Computed values

| Formula | Case | Theory | Remark | Relaxation energy in charge state -1, from the equilibrium geometry of charge state -2 [eV] | SHR in charge state -1, from the geometry of charge state -2 | Effective phonon frequency ħΩ for charge state -1 in the -1/-2 configuration coordinate diagram [meV] | Relaxation energy in charge state -2, from the equilibrium geometry of charge state -1 [eV] | SHR in charge state -2, from the geometry of charge state -1 | Effective phonon frequency ħΩ for charge state -2 in the -1/-2 configuration coordinate diagram [meV] |
|---|---|---|---|---|---|---|---|---|---|
| wurtzite AlN | As_{Al}, total spin moment of 1 μB in the -1 charge state and 0 μB in the -2 charge state | r2SCAN | one charge is never the lowest (negative U); such values missed their lab check | 0.89 | 18 | 43 | 0.97 | 19 | 44 |